Relaxed structures from a DFT study of cleavage through a sheet of Mo on Ru sites in the (0001) plane of Ru (P63/mmc); 3.95 Mo per nm² or 1 per 4 primitive cells of the plane, neutral cell, cut between atomic planes 2.13 Å apart

They can include metastable forms, forms that only their symmetry keeps from distorting, and reference structures, such as a clean host or a free molecule. Many lattices were held, and may come from another functional. Learned potentials proposed many of the starting structures, and made any amorphous part.

A slab (1 Mo and 31 Ru atoms), relaxed in r2SCAN with the first 8 atoms held:
32
Lattice="5.4084 0 0 2.7042 4.6838 0 0 0 27.4" pbc="T T F"
Ru 1.353 0.781 12.641
Ru 4.058 0.781 12.641
Ru 2.705 3.122 12.641
Ru 5.41 3.122 12.641
Ru 2.705 1.561 14.771
Ru 5.41 1.561 14.771
Ru 4.058 3.903 14.771
Ru 6.762 3.903 14.771
Ru 2.706 1.561 6.338
Ru 5.41 1.561 6.338
Ru 4.058 3.903 6.337
Ru 6.762 3.903 6.338
Ru 1.353 0.78 8.378
Ru 4.058 0.781 8.38
Ru 2.706 3.123 8.378
Ru 5.409 3.123 8.378
Ru 2.704 1.562 10.52
Ru 5.411 1.562 10.52
Ru 4.058 3.903 10.52
Ru 6.762 3.902 10.52
Ru 1.353 0.766 16.887
Ru 4.058 0.781 16.9
Ru 2.718 3.13 16.887
Ru 5.397 3.13 16.887
Ru 2.708 1.559 19.034
Ru 5.407 1.559 19.034
Ru 6.762 3.907 19.034
Ru 4.058 3.903 19.055
Ru 1.353 0.769 21.101
Mo 4.058 0.781 21.092
Ru 2.715 3.128 21.101
Ru 5.4 3.128 21.101

A periodic cell of the crystal with a sheet of the guest (MoRu31), relaxed in r2SCAN:
{"group": "P-6m2", "cell": {"a": 5.408, "c": 17.028}, "sites": [["Mo", "1c", "1/3", "2/3", 0], ["Ru", "1d", "1/3", "2/3", 0.5], ["Ru", "2g", 0, 0, 0.1252], ["Ru", "2g", 0, 0, 0.3754], ["Ru", "2h", "1/3", "2/3", 0.2499], ["Ru", "3j", 0.3305, 0.1653, 0], ["Ru", "3k", 0.3325, 0.1663, 0.5], ["Ru", "6n", 0.0002, 0.5001, 0.3754], ["Ru", "6n", 0.3307, 0.1654, 0.2511], ["Ru", "6n", 0.5012, 0.0025, 0.1263]]}
